We ran r2SCAN molecular dynamics on the recoil ejection of Hf from the surface of rearranged form of bare monoclinic HfO2(001), then modified (O replaced by S: 8.5 per nm²) (kick along the outward normal to the Hf atom, which has 2 Hf-O and 4 Hf-S bonds to the surface and lies 1.38 Å below the highest atom, 1.06 nm² cell at 0 K, one trajectory after a recoil of 14.1 eV, the departing fragment being the kicked atoms with any ligands that hung on them, less any that have broken away) (remark: may be off, as the trajectory didn't conserve energy well) and found that its restoring force on the departing fragment at 123.25 fs is 4.12 eV/Å, its restoring force on the departing fragment at 153.25 fs is 5.49 eV/Å, its restoring force on the departing fragment at 204.25 fs is 4.08 eV/Å and its restoring force on the departing fragment at 303.25 fs is 0.55 eV/Å.

We ran DFT-r2SCAN on Al on Si's site next to interstitial F in alpha-quartz SiO2 (P3221) (net spin 1 μB at charge -1 and 0 μB at charge -2) (remark: it has rearranged away from the named sites; the pair isn't bound at some charges) and found that its total mass-weighted distortion ΔQ (-1/-2) is 2.68 amu^½ Å and its ΔR_max between charge states -1 and -2 is 0.26 Å.